First-principles data

Crystal; Symmetry; Case; Theory; Result
Si2CGe(010) surface; Cm, #8; 8.6 Å thick film; DFT (PBE); surface energy 0.92 J m⁻²
PdPtS2; P2/m, #10; -; MACE-MPA-0 (machine-learned potential); formation energy from the elements -0.43 eV atom⁻¹